DFT results

| formula | system | functional | remark | result |
|---|---|---|---|---|
| methylated amorphous SiO2 (a model of SiOCH), with 2.8 Si-CH3 and 1.4 OH per nm² | reaction O-[C3H9Si]* + Mn(iPr-amd)2 → O-Mn(iPr-amd)* + [C3H9Si]iPr-amd (Mn(iPr-amd)2 = bis(N,N'-diisopropylacetamidinato)manganese) at a full inhibitor layer of (dimethylamino)trimethylsilane (bound by SiMe3(NMe2) + H* → SiC3H9* + C2H7N; 0.7 per nm²), 1.45 nm² cell | r2SCAN+rVV10 | one patch of a glass that a learned potential made; the slab may have a lower form | Bader atomic charge of the O atom taking part in the reaction, at the transition state -1.67 e; Bader atomic charge of the Si atom taking part in the reaction, at the transition state 2.99 e; Bader atomic charge of the Mn atom taking part in the reaction, at the transition state 1.41 e; Bader atomic charge of the N atom taking part in the reaction, at the transition state -1.30 e |
| TiN(111) covered by a complete O layer continuing the N sublattice, with H on one third of the O atoms | reaction CoCp(CO)2 → Co(C5H5)(CO)* + CO (CoCp(CO)2 = dicarbonyl(cyclopentadienyl)cobalt), lateral cell area: 0.93 nm² | r2SCAN+rVV10 | a structure isn't fully relaxed | Bader atomic charge of the O atom taking part in the reaction, at the transition state -1.27 e; Bader atomic charge of the Co atom taking part in the reaction, at the transition state 0.80 e; Bader atomic charge of the C atom taking part in the reaction, at the transition state 1.00 e |
| hydroxylated m-ZrO2(-111) surface (4.5 bridging OH/nm²) | reaction O-H* + Ru(cymene)(chd) → O-Ru(chd)(cymene·H)* (Ru(cymene)(chd) = (1,3-cyclohexadiene)(p-cymene)ruthenium), lateral cell area: 1.33 nm² | r2SCAN+rVV10 | - | Bader atomic charge of the O atom taking part in the reaction, at the transition state -1.27 e; Bader atomic charge of the H atom taking part in the reaction, at the transition state 0.18 e; Bader atomic charge of the Ru atom taking part in the reaction, at the transition state 0.76 e; Bader atomic charge of the C atom taking part in the reaction, at the transition state -0.10 e |
| amorphous HfO2 with 6.7 OH per nm² | reaction O-H* + HfCl4 → O-HfCl3* + HCl at a full inhibitor layer of benzoic acid (bound by PhCOOH + OH* → C7H5O2* + H2O; 5.0 per nm²), less one molecule per cell,, 1.19 nm² cell | r2SCAN+rVV10 | a surface atom is drawn up, over an unknown barrier; an unconfirmed saddle; one patch of a glass that a learned potential made; the inhibitors move aside, over an unknown barrier | Bader atomic charge of the O atom taking part in the reaction, at the transition state -1.27 e; Bader atomic charge of the H atom taking part in the reaction, at the transition state 0.40 e; Bader atomic charge of the Hf atom taking part in the reaction, at the transition state 2.54 e; Bader atomic charge of the Cl atom taking part in the reaction, at the transition state -0.38 e |
| Cu(111) (clean surface) | reaction [C2H3O2]* + CoCp(CO)2 → [C2H3O2]Co(C5H5)(CO)* + CO (CoCp(CO)2 = dicarbonyl(cyclopentadienyl)cobalt) at a full inhibitor layer of acetic acid (bound by AcOH → C2H3O2* + ½ H2; 6.7 per nm²), less one molecule per cell,, lateral cell area: 1.48 nm² | r2SCAN+rVV10 | its electronic state is in doubt | Bader atomic charge of the O atom taking part in the reaction, at the transition state -1.24 e; Bader atomic charge of the Co atom taking part in the reaction, at the transition state 0.93 e; Bader atomic charge of the C atom taking part in the reaction, at the transition state 1.16 e |
| non-crystalline Al2O3 with 7.2 surface OH groups per square nanometer | reaction [C8H11O2Si]* + Mo(CO)6 → [C8H11O2Si]Mo(CO)5* + CO at a full inhibitor layer of trimethoxy(phenyl)silane (bound by SiPh(OMe)3 + H* → SiC8H11O2* + CH4O; 1.8 per nm²), less one molecule per cell,, lateral cell area: 1.11 nm² | r2SCAN+rVV10 | one patch of a glass that a learned potential made; the slab has a lower form | Bader atomic charge of the O atom taking part in the reaction, at the transition state -1.39 e; Bader atomic charge of the Mo atom taking part in the reaction, at the transition state 1.46 e; Bader atomic charge of the C atom taking part in the reaction, at the transition state 1.15 e |
| Ru(0001) (clean surface) | reaction [C4H11O3Si]H* + Hf(NMe2)4 → [C4H11O3Si]Hf(NMe2)3* + HNMe2 (Hf(NMe2)4 = tetrakis(dimethylamido)hafnium) at a full inhibitor layer of butyltrihydroxysilane (bound by Si(nBu)(OH)3 → SiC4H11O3* + ½ H2; 5.1 per nm²), lateral cell area: 1.57 nm² | r2SCAN+rVV10 | an unconfirmed saddle | Bader atomic charge of the O atom taking part in the reaction, at the transition state -1.56 e; Bader atomic charge of the H atom taking part in the reaction, at the transition state 0.54 e; Bader atomic charge of the Hf atom taking part in the reaction, at the transition state 2.42 e; Bader atomic charge of the N atom taking part in the reaction, at the transition state -1.26 e |
| amorphous MoO3 with an OH density of 4.1 nm⁻², as a model of native Mo oxide | reaction O-[C3H9Si]* + MoCl5 → O-MoCl4* + [C3H9Si]Cl at a full inhibitor layer of (dimethylamino)trimethylsilane (bound by SiMe3(NMe2) + H* → SiC3H9* + C2H7N; 2.7 per nm²), lateral cell area: 1.46 nm² | r2SCAN+rVV10 | an unconfirmed saddle; one patch of a glass that a learned potential made | Bader atomic charge of the O atom taking part in the reaction, at the transition state -1.20 e; Bader atomic charge of the Si atom taking part in the reaction, at the transition state 2.87 e; Bader atomic charge of the Mo atom taking part in the reaction, at the transition state 2.17 e; Bader atomic charge of the Cl atom taking part in the reaction, at the transition state -0.54 e |
| hydroxylated rutile-type SnO2(110) with 4.7 μ1-OH and 4.7 μ2-OH per nm² | reaction Ru(tmm)(CO)3 → Ru(tmm)(CO)2* + CO (Ru(tmm)(CO)3 = tricarbonyl(trimethylenemethane)ruthenium), lateral cell area: 1.29 nm² | r2SCAN+rVV10 | sensitive to the slab's thickness | Bader atomic charge of the O atom taking part in the reaction, at the transition state -1.24 e; Bader atomic charge of the Ru atom taking part in the reaction, at the transition state 0.88 e; Bader atomic charge of the C atom taking part in the reaction, at the transition state 1.13 e |
| disordered RuO2 layer on Ru(0001), with 3.8 OH per nm² (a model of ruthenium's native oxide) | reaction C4H12NSi* + H2 → C4H13NSi + H* at a full inhibitor layer of bis(dimethylamino)dimethylsilane (bound by SiMe2(NMe2)2 + H* → SiC4H12N* + C2H7N; 1.9 per nm²), 1.57 nm² cell | r2SCAN+rVV10 | one patch of a glass that a learned potential made; the reference surface relaxed to a lower form | Bader atomic charge of the O atom taking part in the reaction, at the transition state -1.29 e; Bader atomic charge of the Ru atom taking part in the reaction, at the transition state 1.70 e; Bader atomic charge of the Si atom taking part in the reaction, at the transition state 3.00 e; Bader atomic charge of the N atom taking part in the reaction, at the transition state -1.32 e |
| wurtzite-type CoO(0001) surface with a bridging OH coverage of 5.7 nm⁻² (model of the native oxide of Co) | reaction Ru(tmm)(CO)3 → Ru(tmm)(CO)2* + CO (Ru(tmm)(CO)3 = tricarbonyl(trimethylenemethane)ruthenium) at a full inhibitor layer of 3-hexyne (bound by hexyne + H* → C6H11*; 2.8 per nm²), less one molecule per cell,, lateral cell area: 1.40 nm² | r2SCAN+rVV10 | an unconfirmed saddle | Bader atomic charge of the O atom taking part in the reaction, at the transition state -1.20 e; Bader atomic charge of the Ru atom taking part in the reaction, at the transition state 0.91 e; Bader atomic charge of the C atom taking part in the reaction, at the transition state 0.91 e |
| non-crystalline InGaZnO4 with 6.9 surface OH groups per square nanometer | reaction O-H* + Ru(EtCp)2 → O-Ru(EtCp)* + EtCpH (Ru(EtCp)2 = bis(ethylcyclopentadienyl)ruthenium) at a full inhibitor layer of aniline (bound by aniline + OH* → C6H6N* + H2O; 4.3 per nm²), lateral cell area: 1.16 nm² | r2SCAN+rVV10 | one patch of a glass that a learned potential made; the slab has a lower form | Bader atomic charge of the O atom taking part in the reaction, at the transition state -1.23 e; Bader atomic charge of the H atom taking part in the reaction, at the transition state 0.10 e; Bader atomic charge of the Ru atom taking part in the reaction, at the transition state 0.80 e; Bader atomic charge of the C atom taking part in the reaction, at the transition state -0.01 e |
| non-crystalline TiO2 with 4.1 surface OH groups per square nanometer | reaction O-[C3H9Si]* + TiCl4 → O-TiCl3* + [C3H9Si]Cl at a full inhibitor layer of (dimethylamino)trimethylsilane (bound by SiMe3(NMe2) + H* → SiC3H9* + C2H7N; 3.4 per nm²), lateral cell area: 1.46 nm² | r2SCAN+rVV10 | one patch of a glass that a learned potential made | Bader atomic charge of the O atom taking part in the reaction, at the transition state -1.22 e; Bader atomic charge of the Si atom taking part in the reaction, at the transition state 2.92 e; Bader atomic charge of the Ti atom taking part in the reaction, at the transition state 2.16 e; Bader atomic charge of the Cl atom taking part in the reaction, at the transition state -0.66 e |
| La2O3(0001) (hexagonal, hydroxylated, 10.0 OH/nm²) | reaction O-H* + Hf(NMe2)4 → O-Hf(NMe2)3* + HNMe2 (Hf(NMe2)4 = tetrakis(dimethylamido)hafnium) at a full inhibitor layer of aniline (bound by aniline + OH* → C6H6N* + H2O; 3.3 per nm²), less one molecule per cell,, lateral cell area: 1.20 nm² | r2SCAN+rVV10 | the slab has a lower form; the surface has many forms, and lower ones may exist | Bader atomic charge of the O atom taking part in the reaction, at the transition state -1.35 e; Bader atomic charge of the H atom taking part in the reaction, at the transition state 0.52 e; Bader atomic charge of the Hf atom taking part in the reaction, at the transition state 2.46 e; Bader atomic charge of the N atom taking part in the reaction, at the transition state -1.24 e |
| β-Si3N4(0001) with 6.0 OH and 6.0 NH per nm², carrying the product of O-H* + Mo(PhEt)2 → O-Mo(PhEt)(PhEt·H)* | reaction Mo(PhEt)(PhEt·H)* + H2 → MoH(PhEt)(PhEt·H)* + H* (with that H on an atom that held the fragment), lateral cell area: 1.50 nm² | r2SCAN+rVV10 | the reference surface relaxed to a lower form; the slab has a lower form; the surface rearranged as it relaxed | Bader atomic charge of the O atom taking part in the reaction, at the transition state -1.57 e; Bader atomic charge of the Mo atom taking part in the reaction, at the transition state 1.33 e |
| hydroxylated (0001) surface of wurtzite ZnO with 5.6 bridging OH groups per nm² | reaction O-H* + Hf(NEtMe)4 → O-Hf(NEtMe)3* + HNEtMe (Hf(NEtMe)4 = tetrakis(ethylmethylamido)hafnium), lateral cell area: 1.08 nm² | r2SCAN+rVV10 | crowded by its periodic images; other bonds change too; the polar slab has an unscreened field | Bader atomic charge of the O atom taking part in the reaction, at the transition state -1.31 e; Bader atomic charge of the H atom taking part in the reaction, at the transition state 0.57 e; Bader atomic charge of the Hf atom taking part in the reaction, at the transition state 2.58 e; Bader atomic charge of the N atom taking part in the reaction, at the transition state -1.22 e |